Within GGA-PBEsol, BaGa4O7 (barium gallium oxide) [C2/c] is found to have an energy of formation of -2.1 eV per atom.
Within r2SCAN meta-GGA, O substituting for N (site 2 of 3) in Zn3MoN4 [Pmn21] (1 in 16) is found to have a net spin moment of the cell of 1 μB and a largest spin moment on one atom of 0.650 μB.
Within r2SCAN meta-GGA, Ta substituting for Gd in Gd2BiO2 [I4/mmm] (10% Ta) is found to have a density of states within about 0.4 eV of the Fermi level of 0.227 states/eV per atom, a spin polarisation near the Fermi level of -2.08 %, a net spin moment of the cell of 62.84 μB and a largest spin moment on one atom of 6.752 μB.
Neutral Va_{Bi} in KBa2BiO (potassium barium bismuth oxide) [P4/mmm] (40-atom supercell) was studied in GGA-PBEsol, where its theoretical widest gap near the Fermi level equals 0.245 eV and its theoretical gap between filled and empty levels equals 0.000 eV.
Within SOGGA, the (10-10) surface of Ta4W5 [P-3m1] (15.7 Å film) is found to have a theoretical band gap of 0.0 eV.
Within AM05, Ba_{Rb} in RbCN5O2 [P1] (1 of 4 replaced) (remark: doubtful: it includes the strain energy of another functional's geometry) is found to have a substitution energy of -2.2 eV.
the Ni-Cu-Sn compound NiCu2Sn4 [C2/m] was studied in r2SCAN meta-GGA, where its density of states within about 0.2 eV of the Fermi level equals 0.322 states/eV per atom.
Ca2NH [R-3m] was studied in DD-RSH-CAM, where its theoretical widest gap near the Fermi level equals 3.591 eV and its theoretical gap between filled and empty levels equals 3.591 eV.
Within DFT-LDA, the (010) surface plane of B4NP2As [Cm] (4.6 Å thick) (remark: doubtful: it includes the strain energy of another functional's geometry) is found to have a surface energy of 1.4 J/m².
Within DFT-LDA, As_{Sb} in Sn2Sb2Se5 [P-3m1] (1 of 8 replaced) (remark: doubtful: it includes the strain energy of another functional's geometry) is found to have a substitution energy of 0.5 eV.
Within r2SCAN meta-GGA, the Ba-Sc-Bi compound Ba3Sc2Bi4 [C2/m] is found to have a mean distance from Sc to its 4 nearest neighbours of 2.952 Å.
Neutral O_{i} in AgHS [C2/m] (24-atom cell, chemical potentials of the pure elements) was studied in HSE06 hybrid DFT (remark: doubtful: it includes the strain energy of another functional's geometry), where its defect formation energy equals -0.5 eV.
MnNiF6 (manganese nickel fluoride) [R-3] was studied in r2SCAN+rVV10, where its largest spin moment on one atom equals 2.643 μB.
Neutral N_{i} in Y2Sc5GaN8 (yttrium scandium gallium nitride) [C222] (32-atom supercell) was studied in GGA-PBEsol, where its theoretical widest gap near the Fermi level equals 0.336 eV and its theoretical gap between filled and empty levels equals 0.000 eV.
Sn substituting for Al in Cu3AlTe4 [P-43m] (1 in 4) was studied in HSEsol, where its density of states within about 0.4 eV of the Fermi level equals 0.398 states/eV per atom.
Within DFT-LDA, a neutral Ag vacancy (next to 2 Ag, 3 Al and 7 Zn) in Ag3Zn4Al2 [C2/m] (36-atom cell, from the pure elements) (remark: doubtful: it includes the strain energy of another functional's geometry) is found to have a defect formation energy of 1.2 eV.